Simulation summary

## TiSnSe4 (C2/m), sheet, 1 layer
DFT-LDA results
work function φ: 5.91 eV

## AlInNSb (P3m1), (11-20) face, film thickness 5.8 Å
optB88-vdW results
remark: doubtful
work function φ: 4.95 eV